DFT results

Formula	Symmetry	System	Theory	Remark	Result
initially bare α-quartz SiO2(0001), closed by siloxane bridges, after adsorbing 1.4 HCl per nm²	-	1.44 nm² cell	RPBE//r2SCAN+rVV10	a rebuilt layer, which a real surface needn't reach	change in the vacuum level from the unmodified surface, with potentials aligned deep in the slab -0.20 eV
the gas-phase reaction SiF3(OiPr) → SiF3 + OiPr	-	-	PBE0-D3(BJ)	not checked against measurements	ΔH_diss(298 K) of the bond 504.1 kJ mol⁻¹; ΔS_rxn at 298 K and 1 bar 176 J/(mol K)
cubic cobalt disilicide	No. 225	unsupported 3.1-nm-thick nanosheet with (100) faces, made, atomic layers: 23, termination: Si on both faces	r²SCAN	not checked against measurements	energy per atom relative to the bulk crystal at 0 K (excess atoms referenced to diamond-structure Si) 0.099 eV atom⁻¹; excess energy per unit nominal surface area at 0 K with diamond-structure silicon as the reference for surplus atoms 1.96 J/m^2
amorphous InGaZnO4 with a low mass density of 5.24 g cm⁻³	-	In atom (bonded to 4 O; to 5 O without the defect; 3.79 Å from the defect) at an O vacancy holding one H (charge +1; as H on metal; the missing O was bonded to 1 In, 1 Ga and 1 Zn; nearest metals Ga at 1.6 Å, Zn at 2.1 Å, In at 2.5 Å, Zn at 3.0 Å and In at 3.6 Å)	HSE06 on r2SCAN geometries	such values missed their lab check, which had only other elements; a learned potential made the glass	¹¹⁵In quadrupolar coupling constant C_Q 230 MHz